Computed values

gas-phase reaction HiPr-amd → CH3CH(CH3)NHC(CH3)N + CH3CHCH3, HiPr-amd: N,N'-diisopropylacetamidine by rev-vdW-DF2//PBE0-D3(BJ) (remark: not checked against measurements) -> 298 K enthalpy of reaction 315.5 kJ/mol
vapor-phase ligand metathesis of VOCl3 with Al(CH3)3 giving VO(CH3)Cl2 and Al(CH3)2Cl by PBE0-D3(BJ)//ωB97X-D3(BJ) (remark: not checked against measurements) -> H(products) − H(reactants) at 298 K -50.6 kJ/mol
the gas-phase reaction cyclo[CH(SiI3)CHCHCHCH] → cyclo[CH(SiI2)CHCHCHCH] + I by RPBE//PBE0-D3(BJ) (remark: not checked against measurements) -> 298 K enthalpy of reaction 239.0 kJ/mol
the gas-phase reaction CoCl2 → CoCl + Cl by RPBE//PBE0-D3(BJ) -> 298 K enthalpy of reaction 385.4 kJ/mol
gas-phase reaction RuCp2 + H2O → RuCp(OH) + CpH by r2SCAN-D4//PBE0-D3(BJ) (remark: not checked against measurements) -> molar enthalpy of reaction, Δ_rH_m, at 298 K 256.9 kJ/mol
the gas-phase reaction Al(CH3)2I → Al(CH3)2 + I by ωB97M-V//PBE0-D3(BJ) (remark: not checked against measurements) -> 298 K enthalpy of reaction 361.0 kJ/mol
gas-phase reaction AsH2(nPr) → AsH3 + propene by ωB97M(2)//PBE0-D3(BJ) (remark: not checked against measurements) -> molar enthalpy of reaction, Δ_rH_m, at 298 K 89.9 kJ/mol
the gas-phase ligand exchange TaCl5 + AlH(CH3)2 → TaHCl4 + Al(CH3)2Cl by ωB97M-V//ωB97X-D3(BJ) (remark: not checked against measurements) -> H(products) − H(reactants) at 298 K -56.1 kJ/mol, ΔrG(100 °C, 1 bar) -61.7 kJ/mol, ΔrG(200 °C, 1 bar) -63.3 kJ/mol, ΔrG(300 °C, 1 bar) -64.8 kJ/mol, ΔrG(400 °C, 1 bar) -66.4 kJ/mol
the gas-phase reaction AsH3 + H2O → AsH2(OH) + H2 by ωB97M(2)//PBE0-D3(BJ) (remark: not checked against measurements) -> molar enthalpy of reaction, Δ_rH_m, at 298 K 46.2 kJ/mol
gas-phase reaction SiMe(OMe)3 + HF → SiF(OMe)3 + CH4 by CCSD(T)//PBE0-D3(BJ) -> molar enthalpy of reaction, Δ_rH_m, at 298 K -152.7 kJ/mol
gas-phase reaction Al(CH3CH(CH2)CH3)2(CH2CHCH2) → Al(CH3CH(CH2)CH3)2 + CH2CHCH2 by PBE0-D3(BJ) (remark: not checked against measurements) -> 298 K enthalpy of reaction 275.5 kJ/mol, entropy change on reaction at a temperature of 298 K and a pressure of 1 bar 184 J/(mol K)
gas-phase reaction CH3CHNCH3 → CH3CHNCH2 + H by RPBE//PBE0-D3(BJ) (remark: not checked against measurements) -> 298 K enthalpy of reaction 339.1 kJ/mol
gas-phase reaction SiI2 → SiI + I by PBE0-D3(BJ) -> 298 K enthalpy of reaction 272.4 kJ/mol, entropy change on reaction at a temperature of 298 K and a pressure of 1 bar 114 J/(mol K)
gas-phase reaction CH3CH2CH2CH3 → CH3CH2CH2 + CH3 by optB88-vdW//PBE0-D3(BJ) (remark: not checked against measurements) -> 298 K enthalpy of reaction 358.3 kJ/mol
gas-phase reaction Sn(OMe)4 + NH3 → Sn(NH2)(OMe)3 + MeOH by CCSD(T)//PBE0-D3(BJ) (remark: not checked against measurements) -> molar enthalpy of reaction, Δ_rH_m, at 298 K 15.0 kJ/mol
gas-phase reaction tmeda → 2 CH3N(CH2)CH3, tmeda: tetramethylethylenediamine by r2SCAN-D4//PBE0-D3(BJ) (remark: not checked against measurements) -> 298 K enthalpy of reaction 263.3 kJ/mol
gas-phase reaction Hf(CH3O)3Cp + SiH3NHSiH3 → Hf(N(SiH3)2)(CH3O)3 + CpH, second reactant: a molecular model of an imide bridge; surface modeled: silicon nitride by PW6B95-D3(BJ)//ωB97X-D3(BJ) (remark: not checked against measurements) -> H(products) − H(reactants) at 298 K 52.1 kJ/mol
the gas-phase ligand exchange Ir(acac)(CO)2 + Zn(C2H5)2 → Ir(C2H5)(CO)2 + Zn(C2H5)(acac), acac: acetylacetonate by PW6B95-D3(BJ)//ωB97X-D3(BJ) (remark: not checked against measurements) -> H(products) − H(reactants) at 298 K 17.7 kJ/mol
vapor-phase ligand metathesis of SiBr4 with AlCl3 giving SiBr3Cl and AlBrCl2 by r2SCAN-D4//ωB97X-D3(BJ) (remark: not checked against measurements) -> H(products) − H(reactants) at 298 K -4.3 kJ/mol
gas-phase reaction AlMe2(NHtBu) → AlMe2(NH2) + Me2C=CH2 by PBE0-D3(BJ) (remark: not checked against measurements) -> molar enthalpy of reaction, Δ_rH_m, at 298 K 63.1 kJ/mol, reaction entropy at a temperature of 298 K and a pressure of 1 bar 180 J/(mol K)
gas-phase reaction SiI3OH → SiI2OH + I by r2SCAN+rVV10//PBE0-D3(BJ) (remark: not checked against measurements) -> 298 K enthalpy of reaction 274.4 kJ/mol
gas-phase reaction AlH(N(CH3)2)2 → AlH(N(CH3)2)(CH3N) + CH3 by optB88-vdW//PBE0-D3(BJ) (remark: not checked against measurements) -> 298 K enthalpy of reaction 346.4 kJ/mol
gas-phase reaction MoO2F2 → MoOF2 + O by ωB97M-V//PBE0-D3(BJ) (remark: not checked against measurements) -> 298 K enthalpy of reaction 593.0 kJ/mol
vapor-phase ligand metathesis of RhCl3 with AlH(CH3)2 giving RhHCl2 and Al(CH3)2Cl by PW6B95-D3(BJ)//ωB97X-D3(BJ) (remark: not checked against measurements; a ground state's spin is unsure) -> H(products) − H(reactants) at 298 K -188.7 kJ/mol
gas-phase reaction La(OtBu)3 + H2O → La(OH)(OtBu)2 + tBuOH by CCSD(T)//PBE0-D3(BJ) (remark: not checked against measurements) -> molar enthalpy of reaction, Δ_rH_m, at 298 K 14.0 kJ/mol
the gas-phase reaction Al(N(CH3)2)2(MeCp) → AlH(N(CH3)2)2 + cyclo[C(CH2)CHCHCHCH] by ωB97M(2)//PBE0-D3(BJ) (remark: not checked against measurements) -> 298 K enthalpy of reaction 169.1 kJ/mol
the gas-phase reaction Cu(dmap)2 → Cu(dmap) + dmap, dmap: 1-dimethylamino-2-propoxide by optB88-vdW//PBE0-D3(BJ) (remark: not checked against measurements) -> 298 K enthalpy of reaction 312.8 kJ/mol
the gas-phase reaction ScH3 + H2O → ScH2(OH) + H2 by ωB97M(2)//PBE0-D3(BJ) (remark: not checked against measurements) -> molar enthalpy of reaction, Δ_rH_m, at 298 K -197.9 kJ/mol
the gas-phase reaction Al(N(CH3)2)2(CH3) → Al(N(CH3)2)(CH3) + N(CH3)2 by rev-vdW-DF2//PBE0-D3(BJ) (remark: not checked against measurements) -> 298 K enthalpy of reaction 355.8 kJ/mol
gas-phase reaction Al(iPr-amd)Cl2 → Al(iPr-amd)Cl + Cl, iPr-amd: N,N'-diisopropylacetamidinate by ωB97M(2)//PBE0-D3(BJ) (remark: not checked against measurements) -> 298 K enthalpy of reaction 522.3 kJ/mol
gas-phase reaction SeHEt → Se + C2H6 by r2SCAN-D4//PBE0-D3(BJ) (remark: not checked against measurements) -> molar enthalpy of reaction, Δ_rH_m, at 298 K 159.7 kJ/mol
abstraction reaction VCl4 + SiH3 → VCl3 + SiH3Cl in the gas phase by CCSD(T)//ωB97X-D3(BJ) (remark: the same calculation in ωB97M-V missed its lab check on transition metals' reaction enthalpies) -> H(products) − H(reactants) at 298 K -144.7 kJ/mol